Calculated properties

| compound | space group | functional | remark | result |
|---|---|---|---|---|
| Ag2HgSiS4 | Pmn21 | r²SCAN shifted to the HSE06 gap | - | calculated absorption edge offset above Eg 0.38 eV; direct optical absorption onset E_onset at 10 μm⁻¹ 3.09 eV; direct-transition absorption coefficient α(589 nm) 1.7 per μm; ideal solar cell efficiency for a 0.5 μm thick absorber with direct absorption only 19.3 % |
| LiBa2NpO6 | C2/m, monoclinic | r²SCAN shifted to the HSE06 gap+SOC | - | calculated absorption edge offset above Eg 0.03 eV; direct optical absorption onset E_onset at 10 μm⁻¹ 4.30 eV; direct-transition absorption coefficient α(589 nm) 0.00 per μm; ideal solar cell efficiency for a 0.5 μm thick absorber with direct absorption only 7.4 % |
| BaTi10O20 | P-1 | r²SCAN+U shifted to the HSE06 gap | - | calculated absorption edge offset above Eg 0.09 eV; direct optical absorption onset E_onset at 10 μm⁻¹ 1.50 eV; ideal solar cell efficiency for a 0.5 μm thick absorber with direct absorption only 29.0 % |
| Cs2K2PuO6 | C2/m, monoclinic | r²SCAN shifted to the HSE06 gap | - | calculated absorption edge offset above Eg 1.18 eV; direct optical absorption onset E_onset at 10 μm⁻¹ 3.96 eV; direct-transition absorption coefficient α(589 nm) 0.00 per μm; ideal solar cell efficiency for a 0.5 μm thick absorber with direct absorption only 1.5 % |
| CsNaAsCl6 | P312, trigonal | r²SCAN+rVV10 shifted to the HSE06 gap | - | calculated absorption edge offset above Eg 0.02 eV; direct optical absorption onset E_onset at 10 μm⁻¹ 2.73 eV; direct-transition absorption coefficient α(589 nm) 0.51 per μm; ideal solar cell efficiency for a 0.5 μm thick absorber with direct absorption only 7.9 % |
| Bi2GeTe4 | R-3m, rhombohedral | r²SCAN+rVV10 shifted to the HSE06 gap | - | calculated absorption edge offset above Eg 0.08 eV; direct optical absorption onset E_onset at 10 μm⁻¹ 1.37 eV; direct-transition absorption coefficient α(589 nm) 130 per μm; ideal solar cell efficiency for a 0.5 μm thick absorber with direct absorption only 29.4 % |
| Na2PbCeSe4 | P2/m, monoclinic | r²SCAN+rVV10 shifted to the HSE06 gap | - | calculated absorption edge offset above Eg 0.34 eV; direct optical absorption onset E_onset at 10 μm⁻¹ 2.12 eV; direct-transition absorption coefficient α(589 nm) 9.3 per μm; ideal solar cell efficiency for a 0.5 μm thick absorber with direct absorption only 24.0 % |
| PdRhF6 | P21/c | r²SCAN shifted to the HSE06 gap | - | calculated absorption edge offset above Eg 0.01 eV; direct optical absorption onset E_onset at 10 μm⁻¹ 1.74 eV; direct-transition absorption coefficient α(589 nm) 37 per μm; ideal solar cell efficiency for a 0.5 μm thick absorber with direct absorption only 28.9 % |
| Tl2BaNbBr8 | P2/m, monoclinic | r²SCAN+rVV10 shifted to the HSE06 gap | - | calculated absorption edge offset above Eg 0.79 eV; direct optical absorption onset E_onset at 10 μm⁻¹ 2.73 eV; direct-transition absorption coefficient α(589 nm) 0.00 per μm; ideal solar cell efficiency for a 0.5 μm thick absorber with direct absorption only 8.8 % |
| FeIn2Te4 | I-42m, tetragonal | r²SCAN+rVV10 shifted to the HSE06 gap | - | calculated absorption edge offset above Eg 0.17 eV; direct optical absorption onset E_onset at 10 μm⁻¹ 2.12 eV; direct-transition absorption coefficient α(589 nm) 8.3 per μm; ideal solar cell efficiency for a 0.5 μm thick absorber with direct absorption only 26.9 % |
| C28H22Ag2Cl2O8 | P-1, triclinic | r²SCAN+rVV10 shifted to the HSE06 gap | - | calculated absorption edge offset above Eg 0.00 eV; direct optical absorption onset E_onset at 10 μm⁻¹ 2.65 eV; direct-transition absorption coefficient α(589 nm) 0.00 per μm; ideal solar cell efficiency for a 0.5 μm thick absorber with direct absorption only 6.8 % |
| BaScIrO6 | P312, trigonal | r²SCAN shifted to the HSE06 gap | - | calculated absorption edge offset above Eg 0.11 eV; direct optical absorption onset E_onset at 10 μm⁻¹ 1.40 eV; direct-transition absorption coefficient α(589 nm) 1.6 per μm; ideal solar cell efficiency for a 0.5 μm thick absorber with direct absorption only 29.6 % |
| AgRuCl4 | P-1, triclinic | r²SCAN+rVV10 shifted to the HSE06 gap | - | calculated absorption edge offset above Eg 0.13 eV; direct optical absorption onset E_onset at 10 μm⁻¹ 1.64 eV; direct-transition absorption coefficient α(589 nm) 2.2 per μm; ideal solar cell efficiency for a 0.5 μm thick absorber with direct absorption only 26.6 % |
| La3CrWO6S3 | P63/m | r²SCAN shifted to the HSE06 gap | - | calculated absorption edge offset above Eg 0.05 eV; direct optical absorption onset E_onset at 10 μm⁻¹ 3.29 eV; direct-transition absorption coefficient α(589 nm) 0.00 per μm; ideal solar cell efficiency for a 0.5 μm thick absorber with direct absorption only 8.5 % |
| KNiTiS3 | P2_1/m, monoclinic | r²SCAN shifted to the HSE06 gap | - | calculated absorption edge offset above Eg 0.09 eV; direct optical absorption onset E_onset at 10 μm⁻¹ 1.40 eV; direct-transition absorption coefficient α(589 nm) 19 per μm; ideal solar cell efficiency for a 0.5 μm thick absorber with direct absorption only 29.6 % |
| Rb2YPuO4 | P2/m, monoclinic | r²SCAN shifted to the HSE06 gap | - | calculated absorption edge offset above Eg 0.16 eV; direct optical absorption onset E_onset at 10 μm⁻¹ 3.66 eV; direct-transition absorption coefficient α(589 nm) 0.00 per μm; ideal solar cell efficiency for a 0.5 μm thick absorber with direct absorption only 13.9 % |
| SrYScTe4 | P2/m, monoclinic | r²SCAN+rVV10 shifted to the HSE06 gap | - | calculated absorption edge offset above Eg 0.98 eV; direct optical absorption onset E_onset at 10 μm⁻¹ 2.27 eV; direct-transition absorption coefficient α(589 nm) 4.0 per μm; ideal solar cell efficiency for a 0.5 μm thick absorber with direct absorption only 12.0 % |
| AgTaS3 | Pnma | r²SCAN shifted to the HSE06 gap | - | calculated absorption edge offset above Eg 0.02 eV; direct optical absorption onset E_onset at 10 μm⁻¹ 1.64 eV; direct-transition absorption coefficient α(589 nm) 14 per μm; ideal solar cell efficiency for a 0.5 μm thick absorber with direct absorption only 32.9 % |
| K2WF7 | C2/c, monoclinic | r²SCAN+U shifted to the HSE06 gap | - | calculated absorption edge offset above Eg 3.73 eV; direct optical absorption onset E_onset at 10 μm⁻¹ 6.00 eV; direct-transition absorption coefficient α(589 nm) 0.33 per μm; ideal solar cell efficiency for a 0.5 μm thick absorber with direct absorption only 1.8 % |
| Ag2TeSeS2 | Cc, monoclinic | r²SCAN+rVV10 shifted to the HSE06 gap | - | calculated absorption edge offset above Eg 0.27 eV; direct optical absorption onset E_onset at 10 μm⁻¹ 2.14 eV; direct-transition absorption coefficient α(589 nm) 7.3 per μm; ideal solar cell efficiency for a 0.5 μm thick absorber with direct absorption only 22.1 % |
| Tl2MnPa2S6 | C2/m | r²SCAN+rVV10 shifted to the HSE06 gap | - | calculated absorption edge offset above Eg 0.18 eV; direct optical absorption onset E_onset at 10 μm⁻¹ 2.42 eV; direct-transition absorption coefficient α(589 nm) 5.7 per μm; ideal solar cell efficiency for a 0.5 μm thick absorber with direct absorption only 23.8 % |
| Ca3RhO6 | R-3, rhombohedral | r²SCAN shifted to the HSE06 gap | - | calculated absorption edge offset above Eg 0.13 eV; direct optical absorption onset E_onset at 10 μm⁻¹ 1.89 eV; direct-transition absorption coefficient α(589 nm) 24 per μm; ideal solar cell efficiency for a 0.5 μm thick absorber with direct absorption only 25.8 % |
| Ca2AgCoN2 | Pmmm, orthorhombic | r²SCAN shifted to the HSE06 gap | - | calculated absorption edge offset above Eg 0.19 eV; direct optical absorption onset E_onset at 10 μm⁻¹ 1.39 eV; direct-transition absorption coefficient α(589 nm) 20 per μm; ideal solar cell efficiency for a 0.5 μm thick absorber with direct absorption only 28.3 % |
| Li3SmDy2Se6 | C2/m, monoclinic | r²SCAN shifted to the HSE06 gap | 4f levels left out | calculated absorption edge offset above Eg 1.12 eV; direct optical absorption onset E_onset at 10 μm⁻¹ 3.47 eV; direct-transition absorption coefficient α(589 nm) 0.00 per μm; ideal solar cell efficiency for a 0.5 μm thick absorber with direct absorption only 1.2 % |